DFT results

DFT (r2SCAN) gives a near-interfacial V_Ge center in a GeO2-on-Ge(001) stack (d = 0.1 Å from interface 2 into a-GeO2, first shell 1 Ge / 3 O) (remark: one site in one model; shallow levels aren't counted; includes a wider rearrangement of the stack) a stable charge state throughout the Ge band gap of 0.00 e.